First-principles data

MoPt2 [Immm] | vdW-DF-cx | lowest optical phonon at the zone centre (negative if imaginary): 112.8 cm⁻¹